Q: What does r2SCAN meta-GGA give for KAgF$_{2}$ (P6$_{3}$/mmc, no. 194) (-3% biaxial strain in the (11-20) plane)?
A: The lowest q = 0 optical phonon frequency ν$_{opt}$ (minus sign if imaginary) is 26.13 cm⁻¹, the mean clamped-ion dielectric constant is 2.578 and the n$_{avg}$ (long-wavelength limit, mean over directions) is 1.605.

Q: What does HSE06 hybrid DFT give for Li$_{2}$CrOF$_{5}$ (Cm, no. 8)?
A: The lowest q = 0 optical phonon frequency ν$_{opt}$ (minus sign if imaginary) is 107.7 cm⁻¹.

Q: What does MACE-MPA-0 (machine-learned potential) give for CaNi2Cd (R-3m)?
A: The lowest q = 0 optical phonon frequency ν$_{opt}$ (minus sign if imaginary) is 64.21 cm⁻¹.

Task: estimate the HSE06 hybrid DFT result for HfNb$_{3}$ (P4/mmm, no. 123).
Answer: lowest q = 0 optical phonon frequency ν$_{opt}$ (minus sign if imaginary) 30.94 cm⁻¹

Task: estimate the SevenNet-0 (machine-learned potential) result for indium orthoniobate (InNbO$_{4}$) (F$\bar{4}$3m, no. 216) (on the lattice of YNbO4).
Answer: lowest q = 0 optical phonon frequency ν$_{opt}$ (minus sign if imaginary) 132.9 cm⁻¹

Task: estimate the r2SCAN meta-GGA result for Rb$_{3}$Li$_{2}$I$_{5}$ (Imm2, no. 44) (on the lattice of Cs3Li2I5).
Answer: lowest q = 0 optical phonon frequency ν$_{opt}$ (minus sign if imaginary) 14.22 cm⁻¹, mean clamped-ion dielectric constant 2.900 and n$_{avg}$ (long-wavelength limit, mean over directions) 1.703

Q: What does MEAM (force field) give for Mn$_{2}$Fe$_{2}$Ni (I4mm, no. 107) (+0.5% uniaxial strain along [001])?
A: The lowest q = 0 optical phonon frequency ν$_{opt}$ (minus sign if imaginary) is 92.42 cm⁻¹.

Task: estimate the r2SCAN meta-GGA result for InAlPAs (Pmc2$_{1}$, no. 26).
Answer: lowest q = 0 optical phonon frequency ν$_{opt}$ (minus sign if imaginary) 48.12 cm⁻¹, average lattice thermal conductivity at 300 K 23.11 W/mK and orientation-averaged phonon thermal conductivity at 300 K for isotopically pure material 23.16 W/mK